Calculated properties

TiO2(001) (anatase, hydroxylated, terminal OH at 4.7 nm⁻²), O atom (in C6H18N3O3Ti; bonded to 2 O) of the adsorbed product of the step O-Ti(NMe2)3* + O3 → O-Ti(NMe2)2(NMeCH2-OOOH)* (earlier: Ti(NMe2)4 binds at O-H and loses NMe2 as HNMe2), adsorption density 0.78 nm⁻² | r2SCAN ΔSCF on r2SCAN+rVV10 geometries (remark: its lab check passed, but had no case like this; the real surface's full reconstruction is left out; the product may have lower forms) | O 1s XPS shift due to initial-state effects, measured from the substrate's own peak: 3.21 eV
amorphous Ga-Zn oxide (Ga:Zn = 5:1), Ga atom (bonded to 4 O at 1.83 to 1.90 Å) (the highest in coupling of 3 such), defect-free, quenched sample 7 | LAK on r2SCAN geometries (remark: such values missed their lab check; a learned potential made the glass) | ⁷¹Ga quadrupole coupling constant (C_Q): 20.1 MHz